N_O near the interface of an a-SiO2 layer on a-InGaZnO4 (model #2), 1.5 Å into the amorphous InGaZnO4 from interface 1
functional: r2SCAN
remark: one site in one model; shallow levels aren't counted
q(E_F = E_VBM), a-InGaZnO4: 3 e
most stable charge state when E_F lies at the CBM of a-InGaZnO4: 0.00 e